First-principles data

Formula & Symmetry & Method & Remark & Enthalpy of mixing ΔH$_{mix}$ from the R3m end members KO$_3$Br and KO$_3$Cl [meV/atom] \\
\hline
K$_2$O$_6$BrCl & R3m & PBE0 & doubtful: it includes the strain energy of another functional's geometry & 6.151 \\